SrRuSn3 in #107 by PET-OMat-S (machine-learned potential) (remark: without LO-TO splitting) → highest Γ-point phonon frequency 220 cm^-1
Ir4N in #221 by MACE-MPA-0 (machine-learned potential) (remark: without LO-TO splitting) → highest Γ-point phonon frequency 416 cm^-1
HfPtSSe3 in #6 by MACE-MPA-0+D3(BJ) (machine-learned potential) (remark: without LO-TO splitting) → highest Γ-point phonon frequency 338 cm^-1
TaO2 in I41/a, +1.5% shear strain between [110] and [001] by PBEsol (remark: without LO-TO splitting) → highest Γ-point phonon frequency 768 cm^-1
InAl2Sb3 in #44 by r2SCAN (remark: without LO-TO splitting) → highest Γ-point phonon frequency 311 cm^-1